Simulation summary

Formula  Symmetry  System  Method  Remark  Result
ClF3PdRb2  Amm2  neutral chlorine vacancy, 28 atoms per supercell  HSE06  -  computed E_gap (HOMO-LUMO) 2.712 eV; total spin magnetic moment of the cell 1 Bohr magnetons; largest on-site spin moment 0.691 Bohr magnetons
clausthalite (lead selenide)  -  lead-site platinum, Pt doping level: 6.25%  DD-RSH-CAM  doubtful: the moment doesn't fit the electron count, so bands are partly filled on this k-mesh  computed E_gap (HOMO-LUMO) 0.000 eV; total spin magnetic moment of the cell 1 Bohr magnetons; largest on-site spin moment 0.368 Bohr magnetons
bismuth oxytelluride  I4/mmm  -  v2-sregTM  -  computed E_gap (HOMO-LUMO) 0.000 eV
Cs2H4Pt  P42/mnm  platinum-site silver, 1 out of 4  DD-r2SCANH  -  computed E_gap (HOMO-LUMO) 2.606 eV; total spin magnetic moment of the cell 1 Bohr magnetons; largest on-site spin moment 0.196 Bohr magnetons
CuN2P  I-42d  copper-site palladium, 1 out of 16  r²SCAN  -  computed E_gap (HOMO-LUMO) 0.608 eV
2H-molybdenum ditelluride  -  molybdenum-site lead, 1 out of 8  TM  -  computed E_gap (HOMO-LUMO) 0.000 eV
iron tetrachloride  Cmmm  neutral iron-on-chlorine antisite (1-fold site), 30 atoms per supercell  r²SCAN  doubtful: the moment doesn't fit the electron count, so bands are partly filled on this k-mesh  computed E_gap (HOMO-LUMO) 0.000 eV
ordered WS0.5SeTe0.5  P3m1  neutral selenium-on-tungsten antisite (next to 3 S and 3 Se), 24 atoms per supercell  r2SCAN+rVV10  doubtful: the k-points may have missed a band edge, or a crossing of bands  computed E_gap (HOMO-LUMO) 0.256 eV
CdHg2S3  Cm  neutral mercury-on-sulfur antisite (next to 1 Cd and 3 Hg), 30 atoms per supercell  HSE06  doubtful  computed E_gap (HOMO-LUMO) 0.117 eV
magnesium orthovanadate  Cmce  vanadium-site sodium, 1 out of 4  HSE06  -  computed E_gap (HOMO-LUMO) 1.982 eV; total spin magnetic moment of the cell 4 Bohr magnetons; largest on-site spin moment 0.842 Bohr magnetons
Cd3ZnO4  Cmmm  -  r2SCAN+D4  -  computed E_gap (HOMO-LUMO) 0.106 eV
ilmenite-type lithium niobate  -  niobium-site indium, 1 out of 8  DD-RSH-CAM  -  computed E_gap (HOMO-LUMO) 2.982 eV; total spin magnetic moment of the cell 2 Bohr magnetons; largest on-site spin moment 0.651 Bohr magnetons
GeSi11  P31m  neutral silicon vacancy (site 1 of 5), 36 atoms per supercell  r²SCAN  -  computed E_gap (HOMO-LUMO) 0.000 eV
ordered In0.5Ga0.5Sb  Pm  -  LDA  -  computed E_gap (HOMO-LUMO) 0.029 eV
ordered Sn0.125Ge0.6875Si0.1875  Pm  germanium-site aluminum (site 7 of 11), 1 out of 22  PBEsol  -  computed E_gap (HOMO-LUMO) 0.000 eV
As2RhSi3  P1  rhodium-site nickel (site 1 of 2), 1 out of 6  HSE06  -  computed E_gap (HOMO-LUMO) 0.000 eV
CdPb2SnTe4  P2/m  tellurium-site arsenic (next to 1 Cd, 3 Pb and 2 Sn), As doping level: 6.25%  r²SCAN  -  computed E_gap (HOMO-LUMO) 0.000 eV
inverse spinel Mg2TiO4  Imma  P substituting for O (next to 3 Mg and 1 Ti), 1 in 16  B3LYP  doubtful: the k-mesh, or the interpolation on it, may be too coarse  computed E_gap (HOMO-LUMO) 0.000 eV
3R-CuO2Sc  -  oxygen-site arsenic, As doping level: 7.14%  LC-ωPBE  -  computed E_gap (HOMO-LUMO) 5.462 eV; total spin magnetic moment of the cell 1 Bohr magnetons; largest on-site spin moment 0.272 Bohr magnetons
ordered SnPtS2.5Se1.5  P3m1  -  LDA  -  computed E_gap (HOMO-LUMO) 0.142 eV
Al2Ga4N3P3  P2  neutral aluminum vacancy (site 2 of 2), 24 atoms per supercell  PBEsol  -  computed E_gap (HOMO-LUMO) 0.000 eV
ordered In0.75Ga0.25P  Pmm2  neutral phosphorus self-interstitial, 32 atoms per supercell  LDA  -  computed E_gap (HOMO-LUMO) 0.000 eV
La2MgO6Si  R-3  magnesium-site copper, 1 out of 7  HSE06  -  computed E_gap (HOMO-LUMO) 3.305 eV; total spin magnetic moment of the cell 1 Bohr magnetons; largest on-site spin moment 0.799 Bohr magnetons
ordered In0.5Ga0.5P0.25Sb0.75  P3m1  neutral phosphorus self-interstitial, 32 atoms per supercell  HSE06  -  computed E_gap (HOMO-LUMO) 0.000 eV
SrGaP  Pnma  Cl substituting for P, 1 in 8  r2SCAN+rVV10+SOC  -  computed E_gap (HOMO-LUMO) 0.000 eV
Ba2CuSi2O7  P-421m  Sb substituting for Si, 1 in 8  HSE06  -  computed E_gap (HOMO-LUMO) 0.147 eV; total spin magnetic moment of the cell 3 Bohr magnetons; largest on-site spin moment 0.779 Bohr magnetons
In7P4Sb3  P1  neutral phosphorus vacancy (site 3 of 4), 28 atoms per supercell  vdW-DF-cx  -  computed E_gap (HOMO-LUMO) 0.000 eV
ordered Ga0.75Al0.25N  R3m  neutral gallium vacancy (site 2 of 3), 32 atoms per supercell  TASK  -  computed E_gap (HOMO-LUMO) 0.808 eV
Sn3Ge8Si  P3m1  Ga substituting for Si, 1 in 4  r2SCAN+D3(BJ)-ATM  -  computed E_gap (HOMO-LUMO) 0.000 eV
rhombohedral BiFeO3  R3c  Ag substituting for Fe, 1 in 8  r²SCAN  -  computed E_gap (HOMO-LUMO) 0.327 eV
SSeTlY  P63mc  sulfur-site phosphorus, 1 out of 8  LC-ωPBE  -  computed E_gap (HOMO-LUMO) 4.456 eV
ordered HgSe0.5Te0.5  I-42d  tellurium-site sulfur, 1 out of 8  HSE06  -  computed E_gap (HOMO-LUMO) 0.045 eV